With DFT (PBE), we obtain for a substitutional gallium impurity at the lead site (Ga_Pb) in PbCdF₄ in R3̄m (doped with 25% gallium) an avg. dopant–NN distance (8 neighbors) of 2.341 Å and a lattice volume change on a per-atom basis of 0.468 %.